Calculated properties

Task: estimate the r2SCAN result for a (100)-oriented surface of TiNb3C2N2 in I4/mmm, #139 (10.9 Å thick).
Answer: average nearest-neighbor distance 2.134 Å, separation of the film's two opposite outermost atomic planes 9.096 Å and smallest interatomic separation 2.053 Å

Q: What does PBEsol give for a (010)-cut slab of trisilver tetroxide (Ag3O4) (thickness ≈ 9 Å, N substituted for the outermost O)?
A: The average nearest-neighbor distance is 1.999 Å, the distance between the outermost atomic planes is 7.712 Å and the distance from a substituted site to the nearest host atom in the film is 1.974 Å.

Q: What does r2SCAN give for a (010)-oriented surface of V4Cr3 in Cm, #8 (4.3 Å thick)?
A: The work function φ is 3.82 eV.

Task: estimate the LDA result for Al7P6Sb in R3.
Answer: calculated maximum bandgap in the neighbourhood of the Fermi energy 1.369 eV and calculated HOMO-LUMO energy gap ΔEHL 1.369 eV

Q: What does WC give for a (10-10)-oriented surface of Sc3Cu4Si2 in P-62m, #189 (11.0 Å thick) (remark: doubtful: it includes the strain energy of another functional's geometry)?
A: The surface energy γ is 2.10 J m-2.

Q: What does HSE06 give for a (001)-oriented surface of IrPTe in P21/c, #14 (9.1 Å thick)?
A: The ionization energy is 4.93 eV.

Q: What does HSE06 give for the (0001) surface of Ta2W5 in R-3m (12.9 Å film)?
A: The work function φ is 4.26 eV.

Task: estimate the HSE06 result for a neutral magnesium vacancy (V_Mg) (site 1 of 2) in SrMg4La5 in P4/mmm, #123 (40 atoms per supercell).
Answer: D(E) averaged from about 0.4 eV below to about 0.4 eV above EF 0.982 states/eV per atom

Task: estimate the PBEsol result for a neutral Mg vacancy in MgAu2O4 in C2/c (28-atom cell, from the pure elements) (remark: doubtful: it relaxed to a cell whose proportions differ from the given one's by over 8%).
Answer: E_f 8.00 eV

Task: estimate the r2SCAN+SOC result for HfTaC2 in P4/nmm, #129.
Answer: D(E) averaged from about 0.2 eV below to about 0.2 eV above EF 0.255 states/eV per atom

Q: What does HSE06 give for Cu2ZnSiO4 in C2/m?
A: The calculated minimum direct energy gap is 3.074 eV and the hole effective mass (harmonic mean over directions) is 1.799 m_0.

Task: estimate the HSE06 result for a neutral Sr-on-Ga antisite in SrPt3Ga2 in P6/mmm (36-atom cell).
Answer: D(E) averaged from about 0.4 eV below to about 0.4 eV above EF 0.238 states/eV per atom

Q: What does PBEsol give for Mg3Rh3In in R-3m, #166?
A: The K0 is 114 GPa.

Q: What does HSE06 give for a (100)-oriented surface of InGa4AsSb4 in Imm2, #44 (6.5 Å thick)?
A: The calculated minimum direct energy gap is 0.799 eV.

Task: estimate the r2SCAN result for a bismuth-on-cobalt substitution (Bi_Co) in Heusler MnCo2Sn (1 out of 16).
Answer: D(E) averaged from about 0.4 eV below to about 0.4 eV above EF 0.353 states/eV per atom, spin polarisation in the vicinity of the Fermi level 16.95 %, M_tot per cell 46.09 Bohr magnetons and largest on-site spin moment 3.652 Bohr magnetons

Q: What does r2SCAN+SOC give for the (110) surface of RuIr3 in P4/mmm (3.8 Å film)?
A: The surface energy γ is 3.13 J m-2.

Task: estimate the r2SCAN result for a neutral tungsten-on-germanium antisite defect (W_Ge) in WCoGe2Si2 in P4/mmm, #123 (24 atoms per supercell).
Answer: average outward breathing displacement of the defect's nearest neighbours 0.061 Å and maximum host-atom displacement 0.400 Å

Q: What does PBEsol give for InAlGa2P3As in Pm, #6?
A: The calculated VBM–CBM gap is 0.93 eV.

Task: estimate the HSE03 result for a 2D sheet of Co2AsTe2 in P63/mmc, #194 (4 monolayers) (remark: doubtful).
Answer: work function φ 4.99 eV

Task: estimate the r2SCAN result for a gold-on-nickel substitution (Au_Ni) (next to 12 Ni) in Fe3Ni13 in P-6m2, #187 (1 out of 39) (remark: doubtful: it includes the strain energy of another functional's geometry).
Answer: substitution energy E_sub 0.48 eV

Q: What does HSE06 give for a platinum-on-nickel substitution (Pt_Ni) in Ir7Ni in Fm-3m, #225 (1 out of 4) (remark: doubtful: it includes the strain energy of another functional's geometry)?
A: The substitution energy E_sub is 0.79 eV.

Q: What does PBEsol give for the (110) surface of CoAu5 in P4/mmm (8.1 Å film)?
A: The net spin moment is 0.30 Bohr magnetons per atom.

Q: What does MS0 give for a (110)-oriented surface of Ca2AgN in Cmcm, #63 (10.4 Å thick) (remark: doubtful: it includes the strain energy of another functional's geometry)?
A: The surface energy γ is 1.08 J m-2.

Q: What does r2SCAN give for a neutral bismuth-on-palladium antisite defect (Bi_Pd) in Ba5Pd2Bi in Fmmm, #69 (32-atom cell, μi = μi(pure element))?
A: The E_f is -1.50 eV.